DFT results

At the HSE06 level, a (101)-oriented surface of magnesium indium selenide MgIn2Se4 [No. 121] (10.3 Å film) shows a calculated band gap Eg of 2.1 eV.
At the r2SCAN level, substitutional Rh on the Co site (Rh_Co) in intermetallic Hf3Co [No. 63] (16.7% Rh) shows a lattice parameter along the a axis of 3.233 Å, a cell length b of 10.86 Å, a c-axis length of 8.799 Å, an average nearest-neighbor distance at the 6-coordinate dopant site of 2.654 Å and a relative change in mean atomic volume of 0.976 %.
At the r²SCAN+D3(BJ) level, Sr2MgS3 [P-3m1] shows a hole eff. mass (directional harmonic avg.) of 0.550 m0.
At the PET-OMat-S (machine-learned potential) level, substitutional Pd on the Au site (Pd_Au) (next to 10 Au and 2 Ni) in intermetallic NiAu7 [No. 225] (1 in 28) shows a substitutional energy of -0.4 eV.